Computed values

Formula & Space group & Case & Method & Remark & Result \\
\hline
rhombohedral LaRh$_{2}$CoGa$_{4}$(11$\bar{2}$0) surface & R$\bar{3}$m, #166 & film 4.2 angstroms in thickness & PBEsol & - & calculated electronic band gap 0.00 eV \\
monoclinic InBiS & C2/m, #12 & free-standing 2D crystal, 1L & r2SCAN+D3(BJ) & - & electron affinity χ 3.37 eV \\
trigonal Zr$_{2}$In$_{9}$ & P$\bar{3}$, #147 & V$_{Zr}^{×}$ defect, supercell of 33 atoms & PBEsol & - & DOS within ~0.4 eV of E$_{F}$ 0.412 states/eV per atom \\
monoclinic FeIr$_{2}$Ni$_{8}$(1 1 0) surface & C2/m, #12 & film 10.3 angstroms in thickness & HISS & - & magnetic moment per atom 1.20 μB/atom \\
triclinic Ca$_{3}$PtZn$_{3}$ & P$\bar{1}$, #2 & Cu$_{Pt}$ defect, site fraction 1/4 & HSE06 & doubtful: it includes the strain energy of another functional's geometry & ΔE$_{sub}$ 2.02 eV \\
monoclinic RhTeBr & C2/m, #12 & free-standing 2D crystal, 2 monolayers & r2SCAN+D3(BJ) & - & CBM effective mass 0.33 m₀ \\
FeB-type YCu & - & Cu$_{i}^{×}$ defect, 32-atom host supercell, Cu-rich regime & PET-OMat-S (machine-learned potential) & - & ΔE$_{f}$ 0.93 eV \\
tetragonal niobium(V) oxybromide & P$\bar{4}$2$_{1}$m, #113 & - & DSH & - & calculated widest gap in the density of states around E$_{F}$ 3.863 eV; calculated energy separation between the highest filled and lowest empty states 3.863 eV \\